Simulation summary

## clean Cu(111), surface Cu atom (bonded to 8 Cu, and to Al of the adsorbate; level with the adsorbate-free surface's top heavy atom; one of 3 alike) beside the adsorbed product of the step AlMe* → Al* + Me* (earlier: AlMe3 monomer dissociates at its bond to Me, then the fragment gives Me to the face), adsorption density 1.14 nm⁻²
r2SCAN+rVV10 results
remark: the product may have lower forms
shortest bond length Cu-Cu: 2.47 Å
longest bond length Cu-Cu: 2.54 Å
bond length Cu-Al (to the adsorbate): 2.53 Å